Computed values

| Crystal | System | Functional | Remark | Result |
|---|---|---|---|---|
| Si(100)-(2×1), with one H on each dimer atom | band of the bend of SiH bonded to three Si (2 modes per cell) at the reacting site before the step Si-H* + SiMe3(NMe2) → Si-SiMe3* + HNMe2, 1.2 nm² cell | r2SCAN+rVV10 | - | harmonic wavenumber of the band's lowest mode 613 cm-1; harmonic wavenumber of the band's highest mode 621 cm-1 |
| OH/H-terminated Ge(100)-(2×1) (one of each per dimer, all OH on the same side of the dimer row) | band of the antisymmetric C-H stretch of CH2 bonded to C and N (2 modes per cell) at the reacting site after the step O-H* + Hf(NEtMe)4 → O-Hf(NEtMe)3* + HNEtMe, 1.3 nm² cell | r2SCAN+rVV10 | the product may have lower forms | harmonic wavenumber of the band's lowest mode 2931 cm-1; harmonic wavenumber of the band's highest mode 2939 cm-1 |
| amorphous SiO2 with 4.1 OH per nm² | band of the Si-O stretch of OH bonded to Si (mixed with the motion of the slab's own bonds; 3 modes per cell), 1.5 nm² cell | r2SCAN+rVV10 | such values missed their lab check in r2SCAN+rVV10; one small patch, and a learned potential made the glass | harmonic wavenumber of the band's lowest mode 926 cm-1; harmonic wavenumber of the band's highest mode 962 cm-1; harmonic wavenumber (as seen by a field normal to the surface) 949 cm-1; harmonic wavenumber (as seen by a field parallel to the surface) 929 cm-1 |
| β-Si₃N₄(0001) with 6.0 NH₂/nm² and 6.0 NH/nm² | band of the symmetric C-H stretch of CH3 bonded to O (3 modes per cell) at the reacting site after the step N-H* + Hf(OMe)4 → N-Hf(OMe)3* + MeOH, 1.5 nm² cell | r2SCAN+rVV10 | such values missed their lab check in r2SCAN+rVV10; the product may have lower forms | harmonic wavenumber of the band's lowest mode 2924 cm-1; harmonic wavenumber of the band's highest mode 2932 cm-1; harmonic wavenumber (as seen by a field normal to the surface) 2932 cm-1; harmonic wavenumber (as seen by a field parallel to the surface) 2924 cm-1 |